Computed values

LaNi4Au8 (space group I4/mmm) by r²SCAN → Fermi-level density of states g(EF) in the presence of SOC 0.51 per eV per atom